First-principles data

| formula | system | theory | remark | result |
|---|---|---|---|---|
| H⁺ release from aqueous [Mg(HO2)(H2O)5]⁺ with elimination of H2O to form dissolved [Mg(HO2)(OH)(H2O)3] | ligand, in any protonation state: peroxide | LC-ωPBE-D3(BJ)/SMD//B3LYP-D4 with no outer waters and a literature proton hydration energy | the same calculation in ωB97M-V/SMD missed its lab check; the method's mean absolute error on like measurements is 4.1 log units | negative base-10 logarithm of the acid dissociation constant at 25 °C 14.3 |
| [Ce(C6H5O2)(H2O)7]²⁺(aq) ⇌ [Ce(C6H4O2)(H2O)7]⁺(aq) + H⁺(aq) | ligand, in any protonation state: catecholate | ωB97M-V/C-PCM//B3LYP-D4 with no outer waters and a literature proton hydration energy | the same calculation in ωB97M-V/SMD missed its lab check | negative base-10 logarithm of the acid dissociation constant at 25 °C 3.0 |
| aqueous dissociation ([Ca(NH3)(H2O)7]^2+ = [Ca(NH3)(OH)(H2O)4]^+ + 2 H2O + H^+) | - | ωB97M-V/C-PCM//B3LYP-D4 with no outer waters and a literature proton hydration energy | the same calculation in ωB97M-V/SMD missed its lab check | negative base-10 logarithm of the acid dissociation constant at 25 °C 14.3 |
| acid dissociation C4H6NO4⁻ ⇌ C4H5NO4²⁻ + H⁺ in aqueous solution | ligand, in any protonation state: L-aspartate | DLPNO-CCSD(T)/CBS//B3LYP-D4 plus ωB97M-V/SMD solvation with no outer waters and a literature proton hydration energy | the same calculation in ωB97M-V/SMD missed its lab check; the method's mean absolute error on like measurements is 3.2 log units | negative base-10 logarithm of the acid dissociation constant at 25 °C 13.9 |
| the aqueous equilibrium [MoO(OH)4]⁻ + H2O ⇌ [MoO(OH)5]²⁻ + H⁺ | - | ωB97M-V/SMD//B3LYP-D4 with no outer waters and a literature proton hydration energy | this method missed its lab check; the method's mean absolute error on like measurements is 4.1 log units | negative base-10 logarithm of the acid dissociation constant at 25 °C 22.0; standard Gibbs free energy change for the reaction at 25 °C 125.3 kJ mol⁻¹ |
| acid dissociation C6H5O2⁻ ⇌ C6H4O2²⁻ + H⁺ in aqueous solution | ligand, in any protonation state: catecholate | LC-ωPBE-D3(BJ)/SMD//B3LYP-D4 with no outer waters and a literature proton hydration energy | the same calculation in ωB97M-V/SMD missed its lab check; the method's mean absolute error on like measurements is 3.8 log units | negative base-10 logarithm of the acid dissociation constant at 25 °C 24.5 |
| acid dissociation [Ga(OH)3(H2O)2] ⇌ [Ga(OH)4]⁻ + H2O + H⁺ in aqueous solution | - | r2SCAN-D4/SMD//B3LYP-D4 with 12 explicit outer waters | the same calculation in ωB97M-V/SMD missed its lab check; the method's mean absolute error on like measurements is 2.6 log units | negative base-10 logarithm of the acid dissociation constant at 25 °C 4.6 |
| [Sn(NH3)2(H2O)2]²⁺(aq) ⇌ [Sn(NH3)2(OH)(H2O)]⁺(aq) + H⁺(aq) | - | ωB97M-V/SMD//B3LYP-D4 with 12 explicit outer waters | this method missed its lab check; the method's mean absolute error on like measurements is 1.6 log units | negative base-10 logarithm of the acid dissociation constant at 25 °C 3.6; standard Gibbs free energy change for the reaction at 25 °C 20.5 kJ mol⁻¹ |
| the aqueous equilibrium [Cd(OH)3(H2O)]⁻ ⇌ [Cd(OH)4]²⁻ + H⁺ | - | r2SCAN-D4/SMD//B3LYP-D4 with no outer waters and a literature proton hydration energy | the same calculation in ωB97M-V/SMD missed its lab check; the method's mean absolute error on like measurements is 4.0 log units; a structure keeps a stray imaginary mode | negative base-10 logarithm of the acid dissociation constant at 25 °C 17.8 |
| [PtCl(H2O)3]⁺(aq) = [PtCl(OH)(H2O)2](aq) + H⁺(aq) | - | DLPNO-CCSD(T)/CBS//B3LYP-D4 plus ωB97M-V/SMD solvation with no outer waters and a literature proton hydration energy | the same calculation in ωB97M-V/SMD missed its lab check; the method's mean absolute error on like measurements is 4.4 log units | negative base-10 logarithm of the acid dissociation constant at 25 °C 0.7 |
| the aqueous equilibrium [Cu(C2H3O2)(H2O)5]⁺ ⇌ [Cu(C2H3O2)(OH)(H2O)3] + H2O + H⁺ | ligand, in any protonation state: acetate | ωB97M-V/SMD//B3LYP-D4 with 12 explicit outer waters | this method missed its lab check; the method's mean absolute error on like measurements is 1.6 log units | negative base-10 logarithm of the acid dissociation constant at 25 °C 7.2; standard Gibbs free energy change for the reaction at 25 °C 41.1 kJ mol⁻¹ |
| loss of H⁺ from the neutral complex [WO(C6H4O2)(OH)2(H2O)] to give [WO2(C6H4O2)(OH)(H2O)]⁻ in water | ligand, in any protonation state: catecholate | r2SCAN-D4/SMD//B3LYP-D4 with no outer waters and a literature proton hydration energy | the same calculation in ωB97M-V/SMD missed its lab check; the method's mean absolute error on like measurements is 4.0 log units | negative base-10 logarithm of the acid dissociation constant at 25 °C 0.9 |
| dissociation of [Cu(C2H7NO)(H2O)4]²⁺ into [Cu(C2H7NO)(OH)(H2O)2]⁺, H2O and H⁺ in water | ligand, in any protonation state: ethanolamine | r2SCAN-D4/SMD//B3LYP-D4 with no outer waters and a literature proton hydration energy | the same calculation in ωB97M-V/SMD missed its lab check; the method's mean absolute error on like measurements is 4.0 log units | negative base-10 logarithm of the acid dissociation constant at 25 °C 5.9 |
| loss of H⁺ from the neutral complex [Zr(OH)4(H2O)2] to give [Zr(OH)5(H2O)]⁻ in water | - | r2SCAN-D4/SMD//B3LYP-D4 with no outer waters and a literature proton hydration energy | the same calculation in ωB97M-V/SMD missed its lab check; the method's mean absolute error on like measurements is 4.0 log units | negative base-10 logarithm of the acid dissociation constant at 25 °C 10.6 |
| reversible dissociation of CH4O3S(aq) to CH3O3S⁻(aq) and H⁺(aq) | ligand, in any protonation state: methanesulfonate | r2SCAN-D4/SMD//B3LYP-D4 with no outer waters and a literature proton hydration energy | the same calculation in ωB97M-V/SMD missed its lab check; the method's mean absolute error on like measurements is 3.4 log units | negative base-10 logarithm of the acid dissociation constant at 25 °C -4.4 |
| the aqueous equilibrium [Zn(C6H5O2)(H2O)4]⁺ ⇌ [Zn(C6H4O2)(H2O)4] + H⁺ | ligand, in any protonation state: catecholate | r2SCAN-D4/SMD//B3LYP-D4 with no outer waters and a literature proton hydration energy | the same calculation in ωB97M-V/SMD missed its lab check; the method's mean absolute error on like measurements is 4.0 log units | negative base-10 logarithm of the acid dissociation constant at 25 °C 6.5 |
| the aqueous equilibrium [Zr(OH)2(H2O)6]²⁺ ⇌ [Zr(OH)3(H2O)3]⁺ + 2 H2O + H⁺ | - | ωB97M-V/C-PCM//B3LYP-D4 with no outer waters and a literature proton hydration energy | the same calculation in ωB97M-V/SMD missed its lab check | negative base-10 logarithm of the acid dissociation constant at 25 °C -7.9 |
| aqueous equilibrium [Ni(OH)3(H2O)3]⁻ ⇌ [Ni(OH)4]²⁻ + 2 H2O + H⁺ | - | ωB97M-V/SMD//B3LYP-D4 with no outer waters and a literature proton hydration energy | this method missed its lab check; the method's mean absolute error on like measurements is 4.1 log units | negative base-10 logarithm of the acid dissociation constant at 25 °C 12.8; standard Gibbs free energy change for the reaction at 25 °C 73.1 kJ mol⁻¹ |
| H⁺ dissociation from C4H8NO4⁺ (the conjugate acid of C4H7NO4) in aqueous medium | ligand, in any protonation state: L-aspartate | LC-ωPBE-D3(BJ)/SMD//B3LYP-D4 with no outer waters and a literature proton hydration energy | the same calculation in ωB97M-V/SMD missed its lab check; the method's mean absolute error on like measurements is 3.8 log units | negative base-10 logarithm of the acid dissociation constant at 25 °C 1.2 |
| [Ga(NO3)(H2O)5]²⁺(aq) ⇌ [Ga(NO3)(OH)(H2O)4]⁺(aq) + H⁺(aq) | ligand, in any protonation state: nitrate | ωB97M-V/SMD//B3LYP-D4 with 12 explicit outer waters plus a DLPNO-CCSD(T) correction found without them | the same calculation in ωB97M-V/SMD missed its lab check; the method's mean absolute error on like measurements is 1.9 log units | negative base-10 logarithm of the acid dissociation constant at 25 °C 3.1 |
| H⁺ release from aqueous [Zn(NO3)(H2O)5]⁺ with elimination of H2O to form dissolved [Zn(NO3)(OH)(H2O)3] | ligand, in any protonation state: nitrate | PBE0-D3(BJ)/SMD//B3LYP-D4 with 12 explicit outer waters | the same calculation in ωB97M-V/SMD missed its lab check; the method's mean absolute error on like measurements is 2.2 log units | negative base-10 logarithm of the acid dissociation constant at 25 °C 5.4 |
| loss of H⁺ from the neutral complex [SnF2(OH)2(H2O)2] to give [SnF2(OH)3(H2O)]⁻ in water | - | ωB97M-V/C-PCM//B3LYP-D4 with no outer waters and a literature proton hydration energy | the same calculation in ωB97M-V/SMD missed its lab check | negative base-10 logarithm of the acid dissociation constant at 25 °C 0.7 |
| the aqueous equilibrium [TeO2(OH)]⁻ + H2O ⇌ [TeO2(OH)2]²⁻ + H⁺ | - | r2SCAN-D4/SMD//B3LYP-D4 with no outer waters and a literature proton hydration energy | the same calculation in ωB97M-V/SMD missed its lab check; the method's mean absolute error on like measurements is 4.0 log units | negative base-10 logarithm of the acid dissociation constant at 25 °C 20.0 |
| reversible dissociation of C7H6O3(aq) to C7H5O3⁻(aq) and H⁺(aq) | ligand, in any protonation state: salicylate | ωB97M-V/SMD//B3LYP-D4 with no outer waters and a literature proton hydration energy | this method missed its lab check; the method's mean absolute error on like measurements is 3.0 log units | negative base-10 logarithm of the acid dissociation constant at 25 °C 3.0; standard Gibbs free energy change for the reaction at 25 °C 17.4 kJ mol⁻¹ |
| reversible dissociation of H4P2O7(aq) to H3P2O7⁻(aq) and H⁺(aq) | ligand, in any protonation state: pyrophosphate | ωB97M-V/SMD//B3LYP-D4 with 12 explicit outer waters | the method's mean absolute error on like measurements is 1.1 log units; a species often fell apart among outer waters | negative base-10 logarithm of the acid dissociation constant at 25 °C -2.4; standard Gibbs free energy change for the reaction at 25 °C -13.6 kJ mol⁻¹ |
| acid dissociation [AsO(OH)2]⁻ ⇌ [AsO2(OH)]²⁻ + H⁺ in aqueous solution | - | r2SCAN-D4/SMD//B3LYP-D4 with no outer waters and a literature proton hydration energy | the same calculation in ωB97M-V/SMD missed its lab check; the method's mean absolute error on like measurements is 4.0 log units | negative base-10 logarithm of the acid dissociation constant at 25 °C 22.9 |
| the aqueous equilibrium [PtCl2(H2O)2] ⇌ [PtCl2(OH)(H2O)]⁻ + H⁺ | - | LC-ωPBE-D3(BJ)/SMD//B3LYP-D4 with no outer waters and a literature proton hydration energy | the same calculation in ωB97M-V/SMD missed its lab check; the method's mean absolute error on like measurements is 4.1 log units | negative base-10 logarithm of the acid dissociation constant at 25 °C 6.3 |
| H⁺ release from aqueous [Zn(OH)(H2O)5]⁺ with elimination of H2O to form dissolved [Zn(OH)2(H2O)3] | - | ωB97M-V/SMD//B3LYP-D4 with no outer waters and a literature proton hydration energy | this method missed its lab check; the method's mean absolute error on like measurements is 4.1 log units | negative base-10 logarithm of the acid dissociation constant at 25 °C 7.3; standard Gibbs free energy change for the reaction at 25 °C 41.8 kJ mol⁻¹ |
| reversible dissociation of C6H15NO3(aq) to C6H14NO3⁻(aq) and H⁺(aq) | ligand, in any protonation state: triethanolamine | ωB97M-V/SMD//B3LYP-D4 with 12 explicit outer waters plus a DLPNO-CCSD(T) correction found without them | the method's mean absolute error on like measurements is 1.0 log units | negative base-10 logarithm of the acid dissociation constant at 25 °C 14.9 |
| the aqueous equilibrium [Ce(C6H5O2)(H2O)7]²⁺ ⇌ [Ce(C6H4O2)(H2O)6]⁺ + H2O + H⁺ | ligand, in any protonation state: catecholate | r2SCAN-D4/SMD//B3LYP-D4 with 12 explicit outer waters | the same calculation in ωB97M-V/SMD missed its lab check; the method's mean absolute error on like measurements is 2.6 log units; Ce's f orbital was held fixed, which can move it by several kJ/mol | negative base-10 logarithm of the acid dissociation constant at 25 °C 3.6 |
| acid dissociation [WO2(O2)(OH)]⁻ ⇌ [WO3(O2)]²⁻ + H⁺ in aqueous solution | ligand, in any protonation state: peroxide | PBE0-D3(BJ)/SMD//B3LYP-D4 with 12 explicit outer waters | the same calculation in ωB97M-V/SMD missed its lab check; the method's mean absolute error on like measurements is 2.2 log units | negative base-10 logarithm of the acid dissociation constant at 25 °C 5.4 |
| H⁺ release on reaction of aqueous [SbF2(OH)2]⁻ with H2O to form [SbF2(OH)3]²⁻ | - | r2SCAN-D4/SMD//B3LYP-D4 with no outer waters and a literature proton hydration energy | the same calculation in ωB97M-V/SMD missed its lab check; the method's mean absolute error on like measurements is 4.0 log units | negative base-10 logarithm of the acid dissociation constant at 25 °C 23.0 |